DFT results

We ran PBEsol ΔSCF on r2SCAN geometries on a vanadium-on-Hf substitution in hafnon (HfSiO4) (charge +1, atom: O with 1 Si at 1.66 Å, 1 V at 1.96 Å and 1 Hf at 2.37 Å, 2.0 Å from the defect) (remark: such values missed their lab check) and found that its E_B(O 1s) − E_B(O 1s, perfect crystal) is 0.27 eV. When an O atom (in C9H21O3Ti; bonded to C and Ti; one of 2 alike) of the adsorbed product of the step O-H* + Ti(OiPr)4 → O-Ti(OiPr)3* + iPrOH on hydroxylated (001) surface of monoclinic HfO2 with 7.6 bridging OH groups per nm² (adsorbate coverage of 0.95 per nm²) is calculated with r2SCAN ΔSCF on r2SCAN+rVV10 geometries (remark: not checked against measurements; the product may have lower forms), the core-level O 1s binding-energy shift relative to O bonded to C and Ti in gaseous Ti(OiPr)4 is -0.43 eV, the initial-state part of the O 1s shift (relative to O bonded to C and Ti in gaseous Ti(OiPr)4) is 0.67 eV and the final-state (screening) part of the O 1s shift (relative to O bonded to C and Ti in gaseous Ti(OiPr)4) is -1.10 eV. We ran HSE06 ΔSCF on r2SCAN geometries on N on O's site next to Si on La's site in hexagonal La2O3 (P-3m1) (charge 0, on the O site with 4 La at 2.37 to 2.45 Å, atom: O with 1 Si at 1.68 Å and 3 La at 2.64 to 2.73 Å, 1.7 Å from the defect) (remark: such values missed their lab check) and found that its O 1s BE shift referenced to the same crystallographic site in the pristine host is 0.81 eV and its O 1s core-level binding energy shift relative to the average over O sites in the perfect crystal is 0.94 eV. We ran PBEsol ΔSCF on HSE06 geometries on an O atom (bonded to 1 N at 1.48 Å and 2 Hf at 2.35 to 2.40 Å; 1.5 Å from the defect's centre; 0.4 Å into the amorphous HfO2 from the interface at the N face (000-1) of GaN) at an N dangling bond (backed by three Ga) (charge +1; 0.9 Å into the GaN from the interface at the N face (000-1) of GaN) in a stack of HfO2/GaN(0001) (remark: atoms' shifts narrowly missed their lab check; one small model of the interface; the defect has rebonded away from its first site) and found that its O 1s core-level shift with respect to the mean binding energy in the interior of a-HfO2 without the defect is 1.25 eV, its initial-state (IS) core-level shift ΔE_IS of O 1s, with the mean binding energy inside the defect-free amorphous HfO2 taken as zero is 1.39 eV and its final-state term in ΔE_B(O 1s), taking the interior mean of the defect-free amorphous HfO2 as zero is -0.14 eV. When an O atom (neighbours Zn at 1.95 Å (which has 3 O), In at 2.10 Å (5 O), In at 2.28 Å (6 O), In at 2.32 Å (5 O); 2.02 Å from the defect) at an O vacancy holding one H (charge +1; as H on metal; the missing O was bonded to 2 In and 2 Zn; nearest metals Zn at 1.9 Å, Zn at 2.0 Å, In at 2.2 Å, In at 2.4 Å and Ga at 3.3 Å) in In-Ga-Zn oxide (amorphous, 5:1:3 metal atomic ratio) is calculated with HSE06 ΔSCF on r2SCAN geometries (remark: not checked against measurements; a learned potential made the glass; without the cell's charged background, about 0.2 eV higher per unit of positive charge), the O 1s core-level shift (CLS) from the mean O binding energy in the pristine film is -0.04 eV. When an O atom (in CH3O; bonded to C, and to Ga of the surface; accepting an H bond from O) of the adsorbed product of the step OH* + MeOH → OMe* + H2O on hydroxyl-covered β-Ga2O3(010) slab with 5.8 terminal and 5.8 bridging OH per nm² of surface (adsorbate coverage of 0.73 per nm²) is calculated with PBEsol ΔSCF on r2SCAN+rVV10 geometries (remark: not checked against measurements; the product may have lower forms), the chemical shift ΔE_b of the O 1s binding energy relative to O bound to H and C in gaseous methyl alcohol is -2.89 eV. When an O atom (in C4H13MoN2O; bonded to H and Mo; accepting 2 H bonds from O) of the adsorbed product of the step O-Mo(NMe2)3* + H2O → O-Mo(NMe2)2(OH)* + HNMe2 (earlier: Mo(NMe2)4 binds at O-H and loses NMe2 as HNMe2) on silanol-terminated SiO2 (α-cristobalite, (101) face) with 4.9 single ≡Si–OH sites per nm² (adsorbate coverage of 0.61 per nm²) is calculated with r2SCAN ΔSCF on r2SCAN+rVV10 geometries (remark: not checked against measurements; not fully relaxed in its magnetic state; the product may have lower forms), the shift in O 1s core ionisation energy relative to oxygen attached to 2 H in H2O gas is -2.36 eV, the O 1s initial-state shift vs. O bound to 2 H in H2O(g) is 0.57 eV and the final-state component ΔE_final of the O 1s shift from O bonded to 2 H in H2O gas is -2.93 eV. We ran r2SCAN ΔSCF on r2SCAN+rVV10 geometries on an O atom (bonded to C and Hf) of intact adsorbed Hf(OiPr)4 on bare Mo(110) (coverage 0.65 per nm²) (remark: not checked against measurements; a charge-transfer final state, so the main line may lie higher) and found that its core-level O 1s binding-energy shift (relative to O bonded to C and Hf in gaseous Hf(OiPr)4, after adding the adsorbate-free surface's work function) is -0.39 eV and its final-state (screening) part of the O 1s shift (relative to O bonded to C and Hf in gaseous Hf(OiPr)4, after adding the adsorbate-free surface's work function) is -1.83 eV.